Simulation summary

1. RuRe2O6 (ruthenium rhenium oxide) (No. 14): DFT (r2SCAN) (remark: the magnetic order is undecided) magnetic moment 0.0 μB/atom
2. Zn3O2Se (No. 189): r2SCAN+rVV10 volumetric mass density 5.22 g/cm3, formation energy ΔE_cp relative to the most competing phases 229 meV atom⁻¹, atomization energy per atom 3.40 eV atom⁻¹
3. Ga2TiO2 (P-1): DFT (r2SCAN) atomic volume 14 Å^3/atom
4. Ta5Ge (tantalum germanide) (No. 6): DFT (r2SCAN) ΔH_f -0.2 eV atom⁻¹